Calculated properties

According to r2SCAN on PBEsol geometries, Si randomly substituted for Al in ruthenium aluminide (RuAl) in Pm3̄m, cubic (25.0 per 100 lattice sites, or 50% of the Al sites) has a density of states at the Fermi level of 0.40 states/(eV atom). According to LAK on r2SCAN geometries, an O atom (bonded to 3 In and 1 Zn; 2.86 Å from the defect) at an O vacancy (charge +2; the missing O was bonded to 2 In and 1 Zn; nearest metals In at 2.3 Å, Zn at 2.4 Å, In at 2.6 Å, Zn at 2.9 Å and In at 3.1 Å) in non-crystalline In–Ga–Zn oxide with [In]:[Ga]:[Zn] = 4:1:1 (remark: such values missed their lab check; a learned potential made the glass) has a quadrupole coupling C_Q of ¹⁷O of -1.61 MHz. According to LDA, an In₂SeTe bilayer of GaSe-type layers in AbbA BccB stacking, the lower layer Te-In-In-Se and the upper Se-In-In-Te from the bottom (sites lettered from the bottom, anions in capitals) (remark: not checked against measurements) has a computed band gap of 0.86 eV. According to G0W0@ωB97X-D3(BJ)//ωB97X-D3(BJ), gaseous S(OH)2 (name: dihydroxosulfur) (remark: not checked against measurements) has a binding energy of occupied level 8 (counted from the highest, with levels of like energy grouped) of 22.8 eV, a binding energy of occupied level 9 (counted from the highest, with levels of like energy grouped) of 32.2 eV and a binding energy of occupied level 10 (counted from the highest, with levels of like energy grouped) of 33.4 eV. At the CCSD(T) with a fixed core hole on r2SCAN+rVV10 geometries level, a Si atom (bonded to 3 H and Si; one of 2 alike) of gaseous trisilane (Si3H8) (isolated molecule) shows a core-level Si 2p3/2 binding-energy shift (relative to Si bonded to 4 H in gaseous SiH4) of -0.63 eV. At the r2SCAN+rVV10//rev-vdW-DF2 level, SiH₂I on Si-terminated Mo₃Si(110) with 5.9 I atoms per nm² preadsorbed (1.35 nm² cell) (remark: the same calculation in rev-vdW-DF2 missed its lab check on clean surfaces; an adsorbed state may be short-lived) shows a change in adsorption energy from the clean surface (positive if weaker) of 1.65 eV. According to r²SCAN, Th substituting for Ir at the Σ9 (221)[1-10] symmetric tilt grain boundary in fcc Ir (one Th atom per 0.45 nm² of boundary, pulled along its normal at 0 K with the lateral lattice held, 76-site bicrystal 5.4 Å across at its narrowest with boundaries 13 Å apart) (remark: a rearranged structure's, as it gave way in part first, so it may depend much on the loading steps) has a mean lateral stress (at the highest normal stress, tension positive) of 13.3 GPa and a shear stress on the boundary plane (at the highest normal stress) of 0.0 GPa. At the RPBE//rev-vdW-DF2 level, the reaction Ru(acac)3(g) + 15/2 O2(g) → Ru(s) + 6 CO2(g) + 9 CO(g) + 21/2 H2(g) (acac: acetylacetonate) (remark: this method missed its lab check, putting depositions too far uphill) shows an electronic reaction energy of -18.80 eV, a reaction free energy with each gas at 1 bar (200 °C) of -32.35 eV, a reaction free energy with each gas at 1 bar (300 °C) of -34.66 eV and a reaction free energy with each gas at 1 bar (400 °C) of -36.99 eV. At the HSE06 on r2SCAN geometries level, an In atom (bonded to 5 O; 2.58 Å from the defect) at an O vacancy holding one H (charge -1; as H on metal; the missing O was bonded to 3 In and 1 Ga; nearest metals Ga at 1.6 Å, In at 1.8 Å, In at 2.3 Å, In at 2.7 Å and In at 3.4 Å) in non-crystalline In–Ga–Zn oxide with [In]:[Ga]:[Zn] = 3:1:1 (remark: such values missed their lab check, which had only other elements; a learned potential made the glass; metals trap two of the electrons, and in HSE06 such forms are almost never as stable as charge +1) shows a quadrupole coupling C_Q of ¹¹⁵In of -115 MHz. At the ωB97X-D3(BJ) level, the gas-phase SiCl₂(CH₂CH₃)₂ + Zn(C₂H₅)₂ ligand-exchange product complex before dissociation into SiCl(CH₂CH₃)₃ and Zn(C₂H₅)Cl (singlet) shows a Si-Cl distance (bond that the reaction breaks) of 3.94 Å, a Si-Cl Mayer bond order (bond that the reaction breaks) of 0.00, a Zn-C distance (bond that the reaction breaks) of 3.80 Å, a Zn-C Mayer bond order (bond that the reaction breaks) of 0.00, a Si-C distance (bond that the reaction forms) of 1.86 Å and a Si-C Mayer bond order (bond that the reaction forms) of 1.12. At the r2SCAN+rVV10 level, the band of the rock of CH3 bonded to two Rh (the higher in wavenumber of 2 such; one mode per cell) at the reacting site after the step AlMe3 → AlMe2* + Me* on pristine Rh(111) slab (1.0 nm² cell) (remark: such values missed their lab check in r2SCAN+rVV10; the product may have lower forms) shows a harmonic wavenumber of 796 cm-1 and a harmonic wavenumber with D in place of H of 586 cm-1. At the GGA-PBEsol level, the band of the Ru-O stretch of OH bonded to Hf and Ru (mixed with the bend of OH bonded to Hf and Ru; one mode per cell) at the reacting site after the step O-H* + Ru(EtCp)(dmpd) → O-Ru(EtCp)* + Hdmpd (dmpd = 2,4-dimethylpentadienyl) on hydroxylated (1̄11)-oriented monoclinic HfO₂ surface with 2.3 × 10¹⁴ terminal and 2.3 × 10¹⁴ bridging OH per cm² (1.3 nm² cell) (remark: not checked against measurements; the product may have lower forms; less sure, as it couples to atoms that were held) shows an infrared intensity (per cell, field normal to the surface) of 5.0 km/mol.